First-principles data

* tetragonal Na₄RhO₄ (I4/m): MACE-MPA-0 (machine-learned potential) C44 13.14 GPa, Poisson's ratio (Voigt–Reuss–Hill average) 0.290, isotropic aggregate VP 4.405 km s⁻¹, vt (polycrystal) 2.397 km s⁻¹, Debye temperature (elastic) 332.4 K
* trigonal Sc₃InAl₂N₆ (P3m1), at 6 GPa: GGA-PBEsol (remark: without LO-TO splitting) maximum zone-center phonon frequency (no LO-TO splitting) 721 cm-1
* hexagonal SnMgS₂ (P6̄m2): vdW-DF2 effective mass of electrons 0.28 m0
* 10H-ZnS (P6₃mc), at 1.5 GPa: GGA-PBE cell parameter a 3.822 Å, unit cell dimension c 31.23 Å, calculated density 4.095 g cm⁻³, mean nearest-neighbour (NN) spacing 2.341 Å, shortest Zn–neighbor distance in the first coordination shell 2.340 Å, longest Zn bond length in the first coordination shell 2.345 Å [lab value: ZnS (wurtzite 10H, P63mc) at ambient pressure: a = 3.824, c = 31.2 Å; ZnS (α, P63mc) at ambient pressure: density = 3.98 g/cm³ (300 K)]